HfZrNiIr (F-43m) by r²SCAN => plasma frequency 5.08 eV, rms electron group velocity at EF 4.56 ×10⁵ m/s, bulk resistivity × electron mean free path 8.88 ×10⁻¹⁶ Ω m²